Computed values

At the SevenNet-0 (machine-learned potential) level, ordered In₀.₂₅Ga₀.₅Al₀.₂₅Sb₀.₅As₀.₅ [Cm] (-2% uniaxial strain along [001]) (remark: without LO-TO splitting) shows a highest optical phonon frequency at Γ of 302 cm⁻¹.

According to HSE06, Sn₂RuIrCa [I4̄m2] (remark: without LO-TO splitting) has a highest optical phonon frequency at Γ of 246 cm⁻¹.